Simulation summary

Within r2SCAN+SOC, a neutral Si vacancy (4-fold site) in YPtSi2 (P21/m) (32-atom cell, from the pure elements) is found to have a formation energy of 1.45 eV.
A neutral Cᵢ center in rhombohedral Al3 Hf2 Ru1 (R-3m) (24-atom cell, μi = μi(pure element)) was studied in r2SCAN meta-GGA, where its formation energy equals 1.25 eV.
Within SevenNet-0 (machine-learned potential), a neutral Si vacancy in Y2PtSi (Amm2) (24-atom cell, from the pure elements) is found to have a formation energy of 1.81 eV.
Within DFT (PBEsol), a neutral Bi vacancy in Sr2BiF2 (I4/mmm) (25-atom cell, from the pure elements) is found to have a formation energy of 1.35 eV.
A neutral v_Sb center (site 2 of 3) in monoclinic In2 P1 Sb1 (Pm) (24-atom cell, μi = μi(pure element)) was studied in r2SCAN+D3(BJ)-ATM, where its formation energy equals 2.55 eV.
Within PET-OMat-S (machine-learned potential), a neutral Ir-on-Ag antisite in Ba2IrAgC (P4/mmm) (30-atom cell, from the pure elements) is found to have a formation energy of 1.43 eV.
Within LAK, a neutral Ti-on-Ru antisite in TiRuAl2 (F-43m) (32-atom cell, from the pure elements) (remark: doubtful: it includes the strain energy of another functional's geometry) is found to have a formation energy of 2.71 eV.
Within rVV10, a neutral Se vacancy (site 1 of 6) in Hf3Zr2Se6Te4 (P3m1) (45-atom cell, from the pure elements) is found to have a formation energy of 3.55 eV.
A neutral Iᵢ center in tetragonal Br5 Cs2 I1 Th1 (I4mm) (36-atom cell, μi = μi(pure element)) was studied in HSE06 hybrid DFT, where its formation energy equals 1.30 eV.
Within N12, a neutral Ag_In center (next to 3 Ag, 3 Au, 3 In and 2 Ni) in trigonal Ag1 Au1 In2 Ni1 (P3m1) (30-atom cell, μi = μi(pure element)) (remark: doubtful: it includes the strain energy of another functional's geometry) is found to have a formation energy of 0.51 eV.
A neutral Ga-on-Zn antisite in ZnGa2S2Te2 (P1) (35-atom cell, from the pure elements) was studied in HSE06 hybrid DFT (remark: doubtful: it includes the strain energy of another functional's geometry), where its formation energy equals 1.71 eV.
Within MACE-MPA-0 (machine-learned potential), a neutral Zn vacancy (site 1 of 7) in MgZn7S5Se3 (Cm) (32-atom cell, from the pure elements) is found to have a formation energy of 3.27 eV.
Within HSE06 hybrid DFT, a neutral Bᵢ center in tetragonal Ba2 Mg1 Pd4 Sb3 (P-4m2) (30-atom cell, μi = μi(pure element)) (remark: doubtful: it includes the strain energy of another functional's geometry) is found to have a formation energy of 2.44 eV.
A neutral Sn vacancy in BaCaSn2O6 (Pmn21) (40-atom cell, from the pure elements) was studied in DFT (PBEsol), where its formation energy equals 10.67 eV.
Within HSE06 hybrid DFT, a neutral v_Se center in monoclinic Au1 S2 Sc4 Se1 (P2/m) (32-atom cell, μi = μi(pure element)) (remark: doubtful: it includes the strain energy of another functional's geometry) is found to have a formation energy of 3.81 eV.
Within DFT-LDA, a neutral v_I center (site 1 of 2) in a sheet of I2 O1 Ta1 (32-atom cell, μi = μi(pure element)) (remark: doubtful: it includes the strain energy of another functional's geometry) is found to have a formation energy of 3.32 eV.